Calculated properties

Calculations on the neutral Ca vacancy (site 1 of 2) in Ca<sub>2</sub>SnBiO<sub>6</sub> (calcium tin bismuth oxide) (R3, No. 146) (supercell size: 30 atoms) with DFT-r2SCAN yield an average outward relaxation of the first-neighbor shell around the defect of 0.242 Å and a greatest distance moved by any host atom of 0.488 Å.
With DFT-r2SCAN, we obtain for a neutral Ga vacancy (5-fold site) in LaRhGa6 (P4/mmm) (32-atom cell) an average outward relaxation of the first-neighbor shell around the defect of -0.163 Å and a greatest distance moved by any host atom of 0.310 Å.
With DFT-r2SCAN, we obtain for neutral antisite C on the Ge sublattice (site 2 of 7) in Ge<sub>7</sub>C (Imm2, No. 44) (supercell size: 32 atoms) an average outward relaxation of the first-neighbor shell around the defect of -0.287 Å and a greatest distance moved by any host atom of 0.355 Å.
Calculations on the neutral S vacancy in K<sub>2</sub>MoO<sub>3</sub>S (C2/m, No. 12) (supercell size: 28 atoms) with DFT-HSE06 yield an average outward relaxation of the first-neighbor shell around the defect of 0.182 Å and a greatest distance moved by any host atom of 0.322 Å.
With DFT-r2SCAN, we obtain for the neutral Ni vacancy (next to 9 Ni and 1 P) in LaNi<sub>8</sub>P<sub>2</sub> (lanthanum nickel phosphide) (C2/m, No. 12) (supercell size: 33 atoms) an average outward relaxation of the first-neighbor shell around the defect of -0.005 Å and a greatest distance moved by any host atom of 0.123 Å.
With DFT-r2SCAN, we obtain for a neutral Sb-on-In antisite (site 6 of 8) in In8P5Sb3 (Pm) (32-atom cell) an average outward relaxation of the first-neighbor shell around the defect of 0.107 Å and a greatest distance moved by any host atom of 0.339 Å.
With DFT-r2SCAN, we obtain for neutral antisite Ge on the Ta sublattice in Ta<sub>4</sub>VGe<sub>3</sub> (tantalum vanadium germanide) (C2/c, No. 15) (supercell size: 32 atoms) an average outward relaxation of the first-neighbor shell around the defect of 0.018 Å and a greatest distance moved by any host atom of 0.153 Å.
With DFT-r2SCAN, we obtain for the neutral Sn vacancy in In<sub>5</sub>Sn<sub>2</sub> intermetallic (C2/m, No. 12) (supercell size: 28 atoms) an average outward relaxation of the first-neighbor shell around the defect of -0.093 Å and a greatest distance moved by any host atom of 0.256 Å.
Calculations on the neutral Na vacancy (site 1 of 2) in Na<sub>3</sub>GaI<sub>4</sub> (sodium gallium iodide) (I4/mmm, No. 139) (supercell size: 32 atoms) with DFT-r2SCAN yield an average outward relaxation of the first-neighbor shell around the defect of 0.079 Å and a greatest distance moved by any host atom of 0.186 Å.
With DFT-PBEsol, we obtain for the neutral Sr vacancy (12-fold site) in strontium phosphide (P-3m1, No. 164) (supercell size: 30 atoms) an average outward relaxation of the first-neighbor shell around the defect of -0.100 Å and a greatest distance moved by any host atom of 0.426 Å.
With DFT-r2SCAN, we obtain for the neutral P vacancy (site 1 of 3) in InGa<sub>6</sub>P<sub>3</sub>Sb<sub>4</sub> (Cm, No. 8) (supercell size: 42 atoms) an average outward relaxation of the first-neighbor shell around the defect of -0.103 Å and a greatest distance moved by any host atom of 0.723 Å.
With DFT-r2SCAN, we obtain for neutral antisite Zr on the Ag sublattice in ZrAgCu intermetallic (P-6m2, No. 187) (supercell size: 36 atoms) an average outward relaxation of the first-neighbor shell around the defect of 0.065 Å and a greatest distance moved by any host atom of 0.109 Å.
With DFT-r2SCAN, we obtain for neutral antisite Cu on the Nb sublattice (3-fold site) in Nb<sub>2</sub>CuCS<sub>2</sub> (P3m1, No. 156) (supercell size: 24 atoms) an average outward relaxation of the first-neighbor shell around the defect of -0.007 Å and a greatest distance moved by any host atom of 0.157 Å.
Calculations on neutral antisite Ni on the Mn sublattice (next to 6 Fe, 3 Mn, 1 Ni and 2 Pt) in Mn<sub>2</sub>Fe<sub>3</sub>PtNi<sub>2</sub> intermetallic (Pm, No. 6) (supercell size: 32 atoms) with DFT-r2SCAN yield an average outward relaxation of the first-neighbor shell around the defect of -0.033 Å and a greatest distance moved by any host atom of 0.146 Å.
With DFT-HSE06, we obtain for neutral antisite As on the Mn sublattice in H<sub>2</sub>MnAsO<sub>5</sub> (C2/c, No. 15) (supercell size: 36 atoms) (remark: not the ground state) an average outward relaxation of the first-neighbor shell around the defect of 0.141 Å and a greatest distance moved by any host atom of 0.157 Å.
With r²SCAN+D3(BJ), we obtain for neutral antisite Ta on the Sn sublattice in TaSn<sub>2</sub>Pt<sub>2</sub>Se<sub>10</sub> (tantalum tin platinum selenide) (P-3m1, No. 164) (supercell size: 45 atoms) an average outward relaxation of the first-neighbor shell around the defect of -0.112 Å and a greatest distance moved by any host atom of 0.159 Å.